Simulation summary

[r²SCAN] CuAu-I ordered InGaAs2 [P-4m2], Te on As's site next to a vacancy of Ga, an ordered alloy, in its lowest form at each charge (remark: not checked against measurements): charge-state -2 relaxation volume, Fermi level pinned to the valence band edge = -3.8 Å³, V_rel (q = -2, EF = CBM) = -34.6 Å³, strain derivative of the defect formation energy, dE_f/dε, for biaxial tension in the (001) plane, q = -2, EF at the VBM = 55 meV/%, minimum strain derivative of the defect formation energy over orientations, uniaxial tension along [100] of the tetragonal cell, charge state -2, Fermi level at the VBM = 26 meV/%, maximum strain derivative of the defect formation energy over orientations, uniaxial tension along [100] of the tetragonal cell, charge state -2, Fermi level at the VBM = 28 meV/%
[r²SCAN] anatase (TiO2), Y–Mg defect pair (YTi–MgTi), lowest-energy structure taken separately for each charge (remark: the pair may not be bound; not checked against measurements): charge-state -3 relaxation volume, Fermi level pinned to the valence band edge = 19.1 Å³, V_rel (q = -3, EF = CBM) = 20.8 Å³, strain derivative of the defect formation energy, dE_f/dε, for biaxial tension in the (001) plane, q = -3, EF at the VBM = -368 meV/%, dE_f/dε for uniaxial stress ∥ [100] (ε > 0 in tension, q = -3, EF = E_VBM, min. over orientations) = -158 meV/%, strain coefficient of the formation energy (tension positive) for uniaxial loading along [100] with free lateral relaxation, most positive over orientations, charge -3, Fermi level at EV = -140 meV/%
[r²SCAN] TiSi [Pnma], interstitial S diffusion, highest TS for [010] diffusion, S coordination: 2 Si + 3 Ti (remark: rough, from a coarse k-mesh): relaxation volume = 22.5 Å³
[HSE] ZnTe, Sb on the Zn site (SbZn), lowest-energy structure taken separately for each charge (remark: not checked against measurements): charge-state +2 relaxation volume, Fermi level pinned to the valence band edge = 31.1 Å³, V_rel (q = +2, EF = CBM) = 66.1 Å³, strain derivative of the defect formation energy, dE_f/dε, for biaxial tension in the (001) plane, q = +2, EF at the VBM = -86 meV/%, strain derivative of the defect formation energy under uniaxial tension along [110], charge state +2, Fermi level at the VBM = -42 meV/%